First-principles data

Cr2MoVN4 (space group P3m1) (P3m1 order with 9% unlike pairs) was studied in RPA@r²SCAN, where its energy per atom referenced to the P-6m2-ordered phase with 18% unlike pairs equals 33.15 meV atom⁻¹.